clean GaAs(001)(2×4)-β2, neutral S atom on As's site, lateral cell area of 2.55 nm² by RPBE//r2SCAN+rVV10 (remark: r2SCAN+rVV10 missed its lab check; the reference has a trapped carrier, so it depends on that one's depth) -> segregation energy from the seventh atomic layer to the top atomic layer (negative if favourable) -0.22 eV, segregation energy from the seventh atomic layer to the third atomic layer (a fourfold site) (negative if favourable) -0.36 eV, segregation energy from the seventh atomic layer to the fifth atomic layer (negative if favourable) -0.22 eV